DFT results

MACE-MPA-0 (machine-learned potential) gives MoCo4Pt intermetallic (space group F-43m) (+2% biaxial strain parallel to (001)) an energy relative to the unstrained cell of 9.920 meV/atom and a mean in-plane stress, positive in tension of 6.327 GPa. r²SCAN+rVV10 predicts that O1-NiO2 (space group P-3m1) (+1.12% shear strain between [11-20] and [1-100]) has an energy relative to the unstrained cell of 0.561 meV/atom and a shear stress of 1.678 GPa. BKS (force field) predicts that coesite (silicon(IV) oxide) (-2.4% [001] uniaxial strain, lateral dimensions fixed) has an energy relative to the unstrained cell of 3.541 meV/atom and a uniaxial stress, positive in tension of -4.099 GPa. PBEsol gives ordered RuAs1.5P0.5 (space group Pm) (+1.2% biaxial strain parallel to (001)) an energy relative to the unstrained cell of 5.223 meV/atom and a mean in-plane stress, positive in tension of 4.519 GPa. r2SCAN predicts that ZnHg5Se5Te (space group P3) (+2% biaxial strain parallel to (0001)) has an energy relative to the unstrained cell of 5.871 meV/atom and a mean in-plane stress, positive in tension of 1.615 GPa. vdW-DF2 predicts that Al4In2AsPSb4 (space group Cm) ([001], [010] shear strain component = +3.38%) (remark: doubtful: the k-mesh, or the interpolation on it, may be too coarse) has an energy relative to the unstrained cell of 2.247 meV/atom and a shear stress of 0.755 GPa. PET-OMat-S (machine-learned potential) gives Ba3SrGe2O8 (space group Amm2) (+3% shear strain between [100] and [010]) an energy relative to the unstrained cell of 1.975 meV/atom and a shear stress of 1.404 GPa. EAM (force field) predicts that Fe5Co5PtNi intermetallic (space group Imm2) ((001) in-plane biaxial strain of +1%, no out-of-plane cell relaxation) has an energy relative to the unstrained cell of 2.932 meV/atom and a mean in-plane stress, positive in tension of 4.037 GPa.